First-principles data

| crystal | space group | case | functional | remark | result |
|---|---|---|---|---|---|
| gas-phase protolysis Pt(CH3)3Cp + CH3OH → Pt(CH3O)(CH3)3 + CpH | - | - | transition-state theory with Eckart tunneling on PBE0-D3(BJ)//ωB97X-D3(BJ) | the same calculation in ωB97M-V missed its lab check on rates | log10 of the rate constant in cm³ molecule⁻¹ s⁻¹ (100 °C, high-pressure limit) -28.9; log10 of the rate constant in cm³ molecule⁻¹ s⁻¹ (200 °C, high-pressure limit) -24.9; log10 of the rate constant in cm³ molecule⁻¹ s⁻¹ (300 °C, high-pressure limit) -23.0; log10 of the rate constant in cm³ molecule⁻¹ s⁻¹ (400 °C, high-pressure limit) -21.7 |
| monoclinic ZrO2 | P21/c | Ba on Zr's site, charge -1, spin 1/2, about C1 symmetry, nucleus: Ba with 8 O at 2.39 to 3.28 Å, part of the defect, 4.45 Å from the atom with the most spin | HSE06 hybrid DFT | this charge is never the stable one | quadrupole coupling eQVzz/h of ¹³⁷Ba -114 MHz; field-gradient asymmetry η 0.70; net spin on the atom (in its Voronoi cell) 0.022 electrons; net s spin on the atom (in its PAW sphere) 0.002 electrons; net p spin on the atom (in its PAW sphere) 0.015 electrons; net d spin on the atom (in its PAW sphere) 0.008 electrons |
| first intermediate in the aqueous cleavage of the Si-C bond of Si(OH)3-CH2Si(OH)3 (a cluster model of SiC or SiCO) by acid hydrolysis with H3O⁺ | - | 3 further explicit waters, etchant at 1 mol/L, dissociative path; at this point: with the bond whole | ωB97M-V/SMD//B3LYP-D4 | - | Si-C Wiberg bond order (bond to the leaving group) 0.44; intrinsic atomic orbital charge on the central Si 1.96 e; intrinsic atomic orbital charge on the leaving C -1.07 e |
| CaMgSi2O6 (amorphous) | - | one He atom, at one cell's bottleneck, in a ring of 2 Ca, 1 Mg, 1 Si and 4 O atoms, centred 1.98 Å from the nearest atom of the undisturbed glass, closest contact He to Ca 2.15 Å, at the transition state | r²SCAN+rVV10 | a learned potential made the glass | Bader charge of He -0.03 e; largest displacement of an atom of the glass 0.20 Å; strain energy of the glass 0.12 eV |
| 4H-SiC | - | Be–Be complex (Be(Si)–Be(Si)), most stable configuration of each charge state | HSE06 hybrid DFT | the pair may not be bound; not checked against measurements | lowest principal value of the elastic dipole (positive if it expands the crystal) (charge -2, Fermi level at the valence band top) -10.5 eV; middle principal value of the elastic dipole (positive if it expands the crystal) (charge -2, Fermi level at the valence band top) 0.0 eV; highest principal value of the elastic dipole (positive if it expands the crystal) (charge -2, Fermi level at the valence band top) 7.7 eV |
| second transition state in the aqueous oxidation of the Si-Ge bond of Si(OH)-Ge at a corner of a ten-atom cage cut from silicon and capped with H, as on a (111) face, with Si elsewhere (a cluster model of SiGe) by HO2⁻ | - | 3 further explicit waters, etchant at 1 mol/L, multistep oxidation; at this point: Ge-O forms, Si-Ge breaks and O-O breaks | B3LYP-D4/C-PCM | - | Si-Ge distance (bond to the leaving group) 2.743 Å; magnitude of the imaginary frequency 387 cm-1 |
| interface-adjacent H interstitial at the coherent Al0.5Ga0.5N/GaN(0001) heterointerface | - | 6.3 Å inside the Al0.5Ga0.5N layer from interface 1, the (0001) Ga-polar face of GaN meeting Al0.5Ga0.5N, binds 1 Ga + 1 N when charged +1 and 1 Al + 2 Ga when charged -1 | HSE06 hybrid DFT | one site in one model; its depth differs with its charge | net spin moment (charge state +1) 0.00 μB; length of the H atom's shortest bond, to N (charge state +1) 1.006 Å; intrinsic atomic orbital (IAO) charge of the H atom (charge state +1) 0.24 e |
| polar orthorhombic ZrO2 doped with 3.12% Mg (cation-site basis) with both compensating (1.56%) and uncompensated (1.56%) vacancies on the O sites | - | zero stress, single Zr31MgO62 SQS, homogeneous polarization switching via the tetragonal phase | r²SCAN+rVV10 | - | volume per cation site (at the transition state) 33.84 Å³; calculated band gap (at the transition state) 1.67 eV |
| zinc-blende GaSb | F-43m | Ta on Ga's site, neutral, 2 unpaired electrons, 1e20 defects/cm³ | PBEsol (partly with r²SCAN force constants) + T-matrix and Boltzmann transport | the same calculation in r2SCAN missed its lab check; leaves out scattering by the defect's spin or reorientation; the host's gap nearly or wholly closes in this functional; sensitive to a small gap between the defect's levels | mean phonon-defect scattering rate from the mass change alone (0.5 THz) 0.068 ns⁻¹; mean phonon-defect scattering rate from the mass change alone (1 THz) 3.7 ns⁻¹; mean phonon-defect scattering rate from the mass change alone (1.5 THz) 29 ns⁻¹; mean phonon-defect scattering rate from the mass change alone (2 THz) 15 ns⁻¹; mean phonon-defect scattering rate from the mass change alone (3 THz) 4.8 ns⁻¹ |
| defect complex of an oxygen vacancy and an added fluorine atom near the a-Al2O3/a-In3GaZn2O8 heterointerface | - | 6.7 Å into the a-In3GaZn2O8 from interface 2 | HISS | one site in one model; the defect moves or rebonds away from this site; a lower structure may be missing; includes a wider rearrangement of the stack; its depth differs with its charge; not checked against measurements | passivation reaction energy (negative if exothermic) exchanging atoms with F2 molecules (Fermi level at mid-gap of amorphous In3GaZn2O8) -2.35 eV; passivation reaction energy (negative if exothermic) from HF, releasing 1/2 H2 (Fermi level at mid-gap of amorphous In3GaZn2O8) 0.69 eV |
| Sn diffusion along the Σ11 (113)[1-10] symmetric tilt grain boundary in fcc Ir | - | - | r2SCAN meta-GGA | this method missed its lab check | energy of the substitutional Sn above the most stable state of Sn there 0.00 eV; energy of the pair of substitutional Sn and a vacancy on Ir sites above the most stable state of Sn there 0.55 eV |
| amorphous InGaZnO4 with 6.9 OH per nm² | - | band of the O-H stretch of OH bonded to two Zn (one mode per cell) at the reacting site before the step O-H* + HfCl4 → O-HfCl3* + HCl, 1.2 nm² cell | DFT (PBEsol) | one small patch, and a learned potential made the glass | mean length of the stretching bonds 0.976 Å |
| otherwise hydrogen-covered silicon (110) surface | - | reaction PH3(g) → PH2* + H* (dissociative adsorption) at two top atoms that face each other across a trough (bare Si and bare Si), 1.25 nm² slab cell | r²SCAN+rVV10 | - | zero-point correction to the adsorption energy before reaction 0.09 eV; zero-point correction to the reaction energy (from the separated reactants to the product) 0.06 eV |
| decomposition of SiH3CH3* to CH3* + SiH3* on t-MoSi2(112) with Si termination and a precoverage of 5.6 I/nm² | - | simulation cell of 1.24 nm² in the surface plane | rev-vdW-DF2 | not checked against measurements; the surface itself rearranges; the search may have missed a lower arrangement of the layer | reaction energy (each species adsorbed separately) 0.32 eV |
| amorphous indium gallium zinc oxide with an atomic ratio of In:Ga:Zn = 2:3:1 | - | In atom (neighbours O at 2.05, 2.06, 2.14, 2.24, 2.48 and 2.55 Å; nearest metal Ga at 3.05 Å; 2.73 Å from the defect) at interstitial H (charge +1; as a hydroxyl; nearest metals Zn at 2.3 Å, Ga at 2.6 Å, In at 2.6 Å, In at 2.7 Å and Ga at 2.9 Å) | HSE06 on r²SCAN geometries | such values missed their lab check, which had only other elements; a learned potential made the glass | quadrupole coupling C_Q of ¹¹⁵In 189 MHz; field-gradient asymmetry η 0.64 |
| •Si≡Si_3 centre near the interface of Si(001)/SiO2/HfO2 | - | 0.6 Å into the Si from interface 4, the lower (001) face of Si against SiO2, total charge 0, reaction: Si• + H2 → Si-H + H | HSE06 hybrid DFT | one path at one site in one model; an end point may not be fully relaxed; this method missed its lab check | reaction energy from separated reactants to separated products 1.23 eV |
| isolated Pd atom adsorbed at the B-type ledge of Al(111) (triangular microfacet geometry) | - | - | transition-state theory on PBEsol with r²SCAN+rVV10's prefactor | the same calculation in r2SCAN+rVV10 missed its lab check on barriers; the adatom is metastable, as it's lower once it enters or rearranges the surface | rate per path of descending the step by a hop (25 °C) 310 s⁻¹; rate per path of descending the step by a hop (100 °C) 30000 s⁻¹; rate per path of descending the step by a hop (250 °C) 5.7e+06 s⁻¹; rate per path of descending the step by a hop (400 °C) 1e+08 s⁻¹ |
| the reaction CH3CH(CH2)OH* → CH3C(CH2)OH* + H* on Pt(111) | - | - | rev-vdW-DF2 | this method missed its lab check | activation barrier from the adsorbed reactant 0.32 eV |
| Ge–H bond oxidation in GeH2(GeH3)-H (Ge cluster model) by aqueous ClO⁻ | - | 3 additional explicit water molecules, 1 M etchant, single-step oxidation | r²SCAN-D4/SMD//B3LYP-D4 | this method missed its lab check | Gibbs energy of the reactant complex relative to the separated reactants (25 °C) 30.8 kJ/mol; Gibbs energy of the transition state relative to the separated reactants (Ge-O forms, H-O forms, Ge-H breaks and O-Cl breaks, 25 °C) 79.1 kJ/mol; Gibbs energy of the product complex relative to the separated reactants (25 °C) -312.6 kJ/mol |
| β-Si3N4 | - | C–Ge complex (C(Si)–Ge(Si)), charge -1, spin 1/2, about C1 symmetry, nucleus: Si with 4 N at 1.73 to 1.75 Å, 2.71 Å from the atom with the most spin | DD-PBE0 on HSE06 geometries | - | net spin on the atom (in its Voronoi cell) 0.016 electrons |
| reaction of Si(NH2)2(OH)-NHSiH3 (Si3N4 cluster model) with NH2OH reacting through its O, cleaving the Si-N bond in aqueous solution | - | associative attack at 1 molar etchant, with 3 more water molecules included explicitly | r²SCAN-D4/SMD//B3LYP-D4 | this method missed its lab check; no saddle was found, so a constrained structure stands in for it | Gibbs energy of the fourth transition state relative to the separated reactants (Si-N breaks and H transfer, 25 °C) 38.8 kJ/mol |
| monoclinic HfO2 | P21/c | Ba on Hf's site next to W on Hf's site, charge -1, spin 1/2, about C1 symmetry, nucleus: Hf with 7 O at 2.06 to 2.23 Å, 3.85 Å from the atom with the most spin | HSE06 hybrid DFT | hardly checked against measurements for such a metal; the isotropic part lacks core polarization | principal ¹⁷⁷Hf hyperfine value (smallest in size) 16.4 MHz; principal ¹⁷⁷Hf hyperfine value (middle in size) 16.5 MHz; principal ¹⁷⁷Hf hyperfine value (largest in size) 19.6 MHz |
| alpha-Al2O3 | - | Tc atom occupying an Al lattice site (Tc(Al)), most stable configuration of each charge state | r2SCAN meta-GGA | the supercell may bias an open shell's anisotropy; not checked against measurements | lowest principal value of the elastic dipole (positive if it expands the crystal) (charge +1, Fermi level at the valence band top) 9.1 eV; middle principal value of the elastic dipole (positive if it expands the crystal) (charge +1, Fermi level at the valence band top) 9.1 eV; highest principal value of the elastic dipole (positive if it expands the crystal) (charge +1, Fermi level at the valence band top) 16.4 eV |
| B diffusion toward the bulk at the Si-terminated PtSi(011) surface | - | b < a < c, 1.3 B/nm², surface to ≤ 2.37 Å subsurface, most stable sites | r²SCAN+rVV10 + harmonic transition-state theory on rescaled rev-vdW-DF2 geometries and vibrations | not checked against measurements; metastable, as a structure with a displaced host atom lies lower; a lower route may have been missed; a lower minimum on the outer side makes the barrier from there higher; the saddle leads to a state with a displaced host atom | log10 of the rate constant in s⁻¹ (200 °C) -3.0; log10 of the rate constant in s⁻¹ (300 °C) -0.2; log10 of the rate constant in s⁻¹ (400 °C) 1.8 |